Simulation summary

r2SCAN+rVV10 predicts that one F atom on free-standing pristine monolayer 1H-WSe2 (at the transition state for passing through) has a highest harmonic wavenumber of the guest with the sheet frozen of 335 cm⁻¹, a wavenumber of the guest's 2nd highest vibration in the harmonic approximation (sheet immobilised) of 324 cm⁻¹ and a harmonic wave number of the guest with the sheet clamped, 3rd highest mode, imaginary as negative of -227 cm⁻¹.